Calculations on potassium sodium lithium antimonide (KNaLiSb) (R3m, #160) with LDA (remark: doubtful: the gap is so narrow that the bands may be inverted) yield a hole mass (harmonic mean over directions) of 0.494 m_e. With PBEsol, we obtain for strontium magnesium selenide (Sr₄MgSe₅) (R-3m, #166) a hole mass (harmonic mean over directions) of 0.435 m_e, a shear modulus (Hill average) of 28.04 GPa, a Young's modulus (Hill average) of 70.49 GPa, an elastic constant C11 of 80.29 GPa and an elastic constant C12 of 30.69 GPa. With HLE16, we obtain for MgCd₃SeSTe₂ (Pm, #6) a hole mass (harmonic mean over directions) of 0.479 m_e. Calculations on hafnium zirconium titanium sulfide (HfZrTiS₆) (P3m1, #156) with rVV10 yield a hole mass (harmonic mean over directions) of 0.657 m_e. Calculations on calcium tin selenide (CaSn₂Se₃) (Immm, #71) with r2SCAN+D3(BJ) yield a hole mass (harmonic mean over directions) of 0.143 m_e. Calculations on Pb₃ZnSTe₃ (R3m, #160) with r²SCAN yield a hole mass (harmonic mean over directions) of 0.458 m_e. Calculations on scandium gallium aluminum nitride (ScGaAlN₃) (I4mm, #107) with SCAN yield a hole mass (harmonic mean over directions) of 0.357 m_e. Calculations on TiSi₂C₃ (Pmm2, #25) with LAK (remark: doubtful) yield a hole mass (harmonic mean over directions) of 1.966 m_e. Calculations on barium strontium indium oxide (Ba₂SrIn₄O₉) (R32, #155) with PBEsol (remark: doubtful) yield a hole mass (harmonic mean over directions) of 1.838 m_e. With r²SCAN, we obtain for Cs₂MgZnSTe₂ (Cm, #8) a hole mass (harmonic mean over directions) of 0.689 m_e. With PBEsol, we obtain for stannite Ag₂ZnSiS₄ a hole mass (harmonic mean over directions) of 0.999 m_e, a shear modulus (Hill average) of 22.68 GPa, a Young's modulus (Hill average) of 61.67 GPa, an elastic constant C11 of 87.90 GPa and an elastic constant C12 of 61.34 GPa. With r²SCAN, we obtain for copper zinc iodide (Cu₂ZnI₄) (P-42m, #111) a hole mass (harmonic mean over directions) of 0.690 m_e. With LDA, we obtain for sodium silver iodide (Na₂AgI₃) (Immm, #71) (remark: doubtful) a hole mass (harmonic mean over directions) of 1.267 m_e. Calculations on calcium pyroniobate (Cmc2₁, #36) with r2SCAN+rVV10 yield a hole mass (harmonic mean over directions) of 1.919 m_e. With LDA, we obtain for MgY2HfO6 (R-3) a hole mass (harmonic mean over directions) of 1.310 m_e, a shear modulus (Hill average) of 73.32 GPa, a Young's modulus (Hill average) of 183.7 GPa, an elastic constant C11 of 341.3 GPa and an elastic constant C12 of 136.5 GPa. Calculations on Fr₆Se₂IBr (P-6m2, #187) with r2SCAN+D4 (remark: doubtful) yield a hole mass (harmonic mean over directions) of 3.873 m_e. With r²SCAN, we obtain for NaCaHgSb (F-43m) a hole mass (harmonic mean over directions) of 0.157 m_e. Calculations on magnesium tin chloride (MgSnCl₆) (R-3, #148) with r2SCAN+D3(BJ) yield a hole mass (harmonic mean over directions) of 1.065 m_e. With rMS-RPBEl, we obtain for strontium magnesium tin nitride (SrMg₃SnN₄) (Cm, #8) (remark: doubtful) a hole mass (harmonic mean over directions) of 1.172 m_e. With r²SCAN, we obtain for magnesium cadmium zinc sulfide (MgCdZnS₃) (P6₃mc, #186) a hole mass (harmonic mean over directions) of 0.684 m_e. With OFR2, we obtain for Rb3Ag3Sb2 (R-3m) a hole mass (harmonic mean over directions) of 0.699 m_e. Calculations on Ag3H2F (I4/mmm) with r²SCAN (remark: doubtful) yield a hole mass (harmonic mean over directions) of 0.277 m_e. Calculations on AgHg₂BSe₂S₂ (Pmn2₁, #31) with PBEsol yield a hole mass (harmonic mean over directions) of 0.136 m_e, a shear modulus (Hill average) of 20.98 GPa, a Young's modulus (Hill average) of 56.87 GPa, a highest zone-centre vibration of the computed cell of 657.6 cm⁻¹, an energy of mixing from AgHg2BS4 and AgHg2BSe4 in the Pmn21 structure of -7.466 meV/atom and a Poisson's ratio (Hill average) of 0.355. Calculations on Au2Ga2Se3S (Cm) with PBEsol yield a hole mass (harmonic mean over directions) of 0.478 m_e, a shear modulus (Hill average) of 9.69 GPa, a Young's modulus (Hill average) of 26.28 GPa, a highest zone-centre vibration of the computed cell of 344.7 cm⁻¹, an energy of mixing from AuGaSe2 and AuGaS2 in the I-42m structure of 1.622 meV/atom and a Poisson's ratio (Hill average) of 0.357.